formula	space group	system	functional	RMS displacement of In along one axis at 298 K (r2SCAN) [angstrom]
LaInS<sub>3</sub>	Pnma, no. 62	element: In	r²SCAN+rVV10, harmonic	0.09